Simulation summary

HSE06@PBE gives a two-dimensional (2D) nanosheet of ordered GeSe0.5Te0.5 (P2_1/m) (2L) a calculated Eg (direct) of 1.192 eV.